Computed values

Formula & Space group & System & Method & Remark & Surface formation energy [J m-2] \\
\hline
pyrite-type IrTe2 & - & (1 1 0) surface & r2SCAN+rVV10 & - & 0.72 \\
HfO2 & C2/m & (001) surface & r2SCAN & - & 0.83 \\
Zr2IrAl3 & R-3m & (02-21) surface & r2SCAN & - & 1.88 \\
GaSr3O & Imma, #74 & (0 1 1) surface & r2SCAN & - & 0.74 \\
Ir4BaSb12 & Im-3, #204 & (1 0 0) surface & r2SCAN & - & 0.57 \\
A15 GaMo3 & Pm-3n, #223 & (2 2 1) surface & r2SCAN & - & 3.03 \\
Ta2WC3 & P-3m1 & (10-12) surface & r2SCAN & - & 1.42 \\
MoLa6Sb2 & P-62m, #189 & (11-20) surface & r2SCAN & - & 0.70 \\
AgAl3 & P63/mmc & (0001) surface & r2SCAN+rVV10 & perhaps lowered by a distortion & 0.68 \\
HfGd3O5N & Cmc21, #36 & (3 1 0) surface & r2SCAN & - & 1.25 \\
Ru4Ag4O13 & P2/c, #13 & (1 0 0) surface & r2SCAN & - & 0.72 \\
arsenopyrite-type RhSb2 & - & (0 0 1) surface & r2SCAN+rVV10 & - & 1.17 \\
WZr15N16 & Cmmm, #65 & (0 0 1) surface & r2SCAN & - & 1.54 \\
Na2Fe3O6 & P-1 & (001) surface & r2SCAN+U+rVV10 & may be polar & 0.91 \\
perovskite SnSrO3 & Pnma, #62 & (0 1 0) surface & r2SCAN & - & 1.33 \\
Ir2Ge5 & C2/c, #15 & (3 0 -1) surface & r2SCAN & perhaps lowered by a distortion & 1.02 \\
Ta2Zr3N4 & P63/mmc, #194 & (10-11) surface & r2SCAN & - & 2.29 \\
Sn4Ca24O31S & P4mm, #99 & (1 0 0) surface & r2SCAN & - & 0.71 \\
Hf2ON2 & C2/c, #15 & (3 1 0) surface & r2SCAN & - & 1.82 \\
Be4LiNa3Sb4 & P-3m1, #164 & (0001) surface, another cut & r2SCAN+rVV10 & may be polar & 0.77 \\
MnSi2 & Cmce, #64 & (1 1 0) surface & r2SCAN & - & 1.65 \\
Ca10V6O25 & P-6 & (10-11) surface & r2SCAN+U & - & 0.74 \\
Ge3Te2O12 & P-6, #174 & (10-10) surface & r2SCAN & may be polar & 1.06 \\
Al2Ni6Zr3 & P-6m2, #187 & (10-12) surface, no spin & r2SCAN & - & 2.10 \\